Task: estimate the r2SCAN result for Ce6CsO12 [P-3m1].
Answer: calculated density 6.81 g cm⁻³, signed distance to the hull of all other phases (positive above) 6 meV/atom, E_coh 6.62 eV per atom and total DOS at the Fermi energy 0.61 per eV per atom

Task: estimate the r2SCAN+rVV10 result for pyrite-type MgSe2.
Answer: calculated density 4.53 g cm⁻³, signed distance to the hull of all other phases (positive above) -22 meV/atom and E_coh 3.41 eV per atom

Q: What does r2SCAN give for Nb2Ta7Na2C9 [I4/mmm]?
A: The calculated density is 10.27 g cm⁻³, the E_coh is 7.51 eV per atom and the total DOS at the Fermi energy is 0.267 per eV per atom.

Task: estimate the r2SCAN result for Mn5FeGe3 [P63/mcm].
Answer: calculated density 7.32 g cm⁻³, signed distance to the hull of all other phases (positive above) 69 meV/atom, E_coh 3.71 eV per atom and total DOS at the Fermi energy 0.59 per eV per atom